At the HSE06 on a learned potential's paths level, S migration by the vacancy mechanism in InS (space group Pnnm) (charge: -2, path: the easiest) shows an E_mig of 0.61 eV. At the r²SCAN+rVV10 level, a neutral In vacancy (V_{In}) in ordered InSe₀.₇₅S₀.₂₅ (space group P6₃mc) (site 2b at 1/3 2/3 0.33, In-rich) shows a formation energy of the unrelaxed defect of 4.27 eV. According to HSE, Ti on Ga's site next to Zr on Ga's site in β-Ga2O3 (space group C2/m) (remark: shallow levels aren't counted) has a most positive stable net charge of 2 e and a minimum stable defect charge q of 1 e. At the r²SCAN level, a (2 0 1̄)-oriented Ba₂SnF₈ surface (space group C2/m) (terminated by F over F and Ba, from the bulk band edges) shows an ionisation energy of 9.18 eV. At the r²SCAN+rVV10 level, the (001) surface of CuMnTe4 (space group P2/m) (ending in Te over Cu) shows a work function Φ of 5.16 eV. At the r²SCAN level, a (0 1 1)-oriented TlCuHfS₃ surface (space group Cmcm) (terminated by Cu over S, from the bulk band edges) shows a CBM depth below vacuum of 4.11 eV. At the HSE level, an Ac vacancy (V_{Ac}) in Ac₃Si₂S₈I (space group C2/c) (site 8f at 0.2 0.38 0.68) shows a charge-state transition level (−/3−) referenced to the VBM of 1.55 eV and a charge-state transition level (−/3−) under the CBM of 2.46 eV. According to r²SCAN with HSE06 band edges, Ni on Ga's site in hexagonal Ga2S3 (space group P61) (site 6a at 0.02 0.36 0.66) has a charge-state transition level (+/0) referenced to the VBM of 0.14 eV, a charge-state transition level (+/0) under the CBM of 2.78 eV, a charge-state transition level (0/−) referenced to the VBM of 0.85 eV, a charge-state transition level (0/−) under the CBM of 2.07 eV, a charge-state transition level (−/2−) referenced to the VBM of 2.40 eV and a charge-state transition level (−/2−) under the CBM of 0.52 eV.